Compound  Symmetry  System  Method  Volume [Å³ per atom]
Ti4MoWAl6  C2/m  +0.8% uniaxial deformation along [010]  DFT-PBEsol  15.4